CuAuAl2Se4 (space group I-4, no. 82) / DFT-r2SCAN / volume 22.8 Å³ per atom
YbPd2Pt (space group P4/mmm, no. 123) / OFR2 / volume 16.0 Å³ per atom
SrRuPb2O6 (space group P2_1/c, no. 14) / DFT-r2SCAN / volume 14.7 Å³ per atom
DyAgSi (space group P-62m, no. 189) / DFT-PBEsol / volume 19.4 Å³ per atom
MgZnGa (space group P-6m2) / DFT-PBEsol / volume 17.2 Å³ per atom
Sr2Ni2As2N (space group P-1) / DFT-r2SCAN / volume 18.9 Å³ per atom
ordered Sc2Hf0.5Ti0.5NbGe2 (space group I-42m, no. 121) / DFT-PBEsol / volume 18.7 Å³ per atom
Pt4Au (space group C2/m, no. 12) / DFT-r2SCAN / volume 15.7 Å³ per atom
MgZnGa4Se6Te2 (space group C2) / PET-OMat-S (machine-learned potential) / volume 27.4 Å³ per atom
ordered In0.8Al0.2As0.2Sb0.8 (space group Imm2, no. 44) / DFT-r2SCAN / volume 32.6 Å³ per atom
ordered KNa1.5Li0.5NiO2 (space group C222, no. 21) / DFT-PBEsol / volume 15.2 Å³ per atom
ordered V2Ge0.5Si0.5N (space group P-6m2, no. 187) / DFT-PBEsol / volume 11.1 Å³ per atom
AgHg2InS4 (space group I-42m, no. 121) / PET-MAD-S 1.6 (machine-learned potential) / volume 25.3 Å³ per atom
Ba2InGaO5 (space group Cm, no. 8) / DFT-HSE06 / volume 16.1 Å³ per atom
ordered ZrPtSi0.25Ge0.75 (space group Pm, no. 6) / DFT-PBEsol / volume 16.6 Å³ per atom
ordered RhPSe0.25S0.75 (space group R3, no. 146) / BEEF-vdW / volume 15.9 Å³ per atom
La3Pd6Zn2Al (space group P-3m1) / PET-OMAD-S (machine-learned potential) / volume 20.1 Å³ per atom
ordered KHf0.25Ti0.75S2 (space group R-3m, no. 166) / PET-MAD-S 1.6 (machine-learned potential) / volume 20.9 Å³ per atom
VPd7 (space group I4/mmm, no. 139) / DFT-PBEsol / volume 14.3 Å³ per atom
Ta2V2C3 (space group C2/m, no. 12) / PET-OMAD-S (machine-learned potential) / volume 11.1 Å³ per atom
Fe2Al (space group I4/mmm, no. 139) / MEAM (force field) / volume 12.0 Å³ per atom
NiAl2 (space group Immm, no. 71) / MEAM (force field) / volume 13.3 Å³ per atom
ordered ZrS0.5Se1.5 (space group Pmn2_1, no. 31) / PET-MAD-S 1.6+D3(BJ) (machine-learned potential) / volume 25.1 Å³ per atom
Ta5Mo3 (space group P4/mmm) / DFT-PBEsol / volume 16.6 Å³ per atom